Simulation summary

Nb₇Ru [I4/mmm, #139], (100) surface plane, 9.1 Å thick
functional: HSE12s
remark: doubtful: it includes the strain energy of another functional's geometry
surface energy σ: 2.52 J/m^2

ScFeC2 [P4/nmm], (100) surface, 8.3 Å film
functional: HSE06 hybrid DFT
remark: doubtful: it includes the strain energy of another functional's geometry
surface energy σ: 1.59 J/m^2

BaCo₂Ga₅ [Immm, #71], (010) surface plane, 17.2 Å thick
functional: r2SCAN meta-GGA
surface energy σ: 1.08 J/m^2

Y₃CoAl₃Sn₂ [P-62m, #189], (10-10) surface plane, 6.2 Å thick
functional: rMS-RPBEl
remark: doubtful: it includes the strain energy of another functional's geometry
surface energy σ: 1.03 J/m^2

Y₂NiZnO₆ [R-3, #148], (11-20) surface plane, 8.1 Å thick
functional: CHGNet 0.3.0 (machine-learned potential)
surface energy σ: 0.64 J/m^2

Sc₄Ge₂O [I4/mmm, #139], (100) surface plane, 4.1 Å thick
functional: r2SCAN meta-GGA
surface energy σ: 1.28 J/m^2

TlSe-type TlS, (101) surface plane, 7.7 Å thick
functional: DFT (PBEsol)
surface energy σ: 0.42 J/m^2

MgScNi [Cmcm], (001) surface, 9.4 Å film
functional: r2SCAN meta-GGA
surface energy σ: 1.39 J/m^2

SrPdAl₃ [I4mm, #107], (100) surface plane, 6.5 Å thick
functional: optB88-vdW
remark: doubtful: it includes the strain energy of another functional's geometry
surface energy σ: 1.08 J/m^2

ZrCd [P4/nmm, #129], (110) surface plane, 6.5 Å thick
functional: DFT (PBEsol)
surface energy σ: 1.52 J/m^2

Y2Rh2In [Immm], (010) surface, 11.6 Å film
functional: WC
remark: doubtful: it includes the strain energy of another functional's geometry
surface energy σ: 1.63 J/m^2

Co₃NiCu₃ [I4mm, #107], (100) surface plane, 5.0 Å thick
functional: DFT (PBEsol)
surface energy σ: 2.29 J/m^2